formula  space group  system  functional  remark  highest zone-center phonon frequency [cm⁻¹]
Pb<sub>4</sub>SnSe<sub>3</sub>Te<sub>2</sub>  No. 160  -  hybrid DFT (HSE06)  without LO-TO splitting  149
WNi<sub>2</sub>  No. 71  (001) plane strained biaxially by +2%  DFT (r2SCAN)  without LO-TO splitting  272
TiSiC<sub>2</sub>  No. 115  [001] axis strained uniaxially by +2%  DFT (PBEsol)  without LO-TO splitting  810
Ba<sub>2</sub>AgAuSb<sub>2</sub>  No. 7  -  SevenNet-0 (machine-learned potential)  without LO-TO splitting  133